Calculated properties

DFT (PBEsol) predicts that MgAuAs [P63mc, no. 186] has an energy of formation of -0.36 eV per atom. SevenNet-l3i5 (machine-learned potential) gives CaB2HfO6 [R-3c, no. 167] an energy of formation of -2.98 eV per atom. DFT (PBEsol) predicts that Cs2I5Cl [R-3m, no. 166] has an energy of formation of -1.01 eV per atom. PET-OMAD-S+D3(BJ) (machine-learned potential) gives HgGa4As4Se [R3m, no. 160] an energy of formation of -0.24 eV per atom. DFT (PBEsol) gives BaHgBiH [P4/nmm] an energy of formation of -0.50 eV per atom. MACE-MPA-0 (machine-learned potential) gives TaIr [Cmcm, no. 63] an energy of formation of -0.58 eV per atom. r²SCAN+SOC predicts that Hf2V2C3 [I4/mmm] has an energy of formation of -0.63 eV per atom. MS-PBEl gives ZnGaAlS3O [P1, no. 1] (remark: doubtful: it includes the strain energy of another functional's geometry) an energy of formation of -1.11 eV per atom. DFT (PBEsol) gives Sn2PbSiO8 [Cmm2, no. 35] an energy of formation of -1.69 eV per atom. rev-vdW-DF2 gives Pt3S4Se2 [P3m1, no. 156] an energy of formation of -0.48 eV per atom. HSE06 hybrid DFT gives CdZn4S2Te3 [R3m, no. 160] an energy of formation of -0.69 eV per atom. r2SCAN meta-GGA predicts that WRh2 [Cmcm, no. 63] has an energy of formation of -0.22 eV per atom. DFT-LDA predicts that HfRuIrGa [F-43m, no. 216] has an energy of formation of -0.76 eV per atom. DFT-LDA gives BaMgAu [P-6m2, no. 187] an energy of formation of -0.49 eV per atom. PET-OMat-S (machine-learned potential) predicts that RbAgCl2 [P4/nmm, no. 129] has an energy of formation of -1.33 eV per atom. r2SCAN meta-GGA predicts that cubic double perovskite Ba2BiTaO6 has an energy of formation of -2.75 eV per atom. TPSS gives Pb3CdSTe3 [R3m, no. 160] (remark: doubtful: it includes the strain energy of another functional's geometry) an energy of formation of -0.41 eV per atom. PBEsol+D3 predicts that In4Ga2Sb5As [P3m1, no. 156] has an energy of formation of -0.09 eV per atom. r2SCAN meta-GGA gives Ba4Zn3CdSn4 [Imm2, no. 44] an energy of formation of -0.64 eV per atom. DFT (PBEsol) predicts that Mg4SnGeO8 [F-43m, no. 216] has an energy of formation of -2.39 eV per atom. PET-MAD-S 1.6 (machine-learned potential) predicts that BaPdAg2 [R-3m, no. 166] has an energy of formation of -0.30 eV per atom. DFT (PBEsol) gives BaCaNi [P21/m] an energy of formation of -0.05 eV per atom. PET-MAD-S 1.6+D3(BJ) (machine-learned potential) gives Ga2TeS4 [C2/m, no. 12] an energy of formation of -0.63 eV per atom. MACE-MPA-0 (machine-learned potential) gives K2H6PbO6 [R-3, no. 148] (remark: doubtful: it relaxed to a cell whose proportions differ from the given one's by over 8%) an energy of formation of -1.33 eV per atom.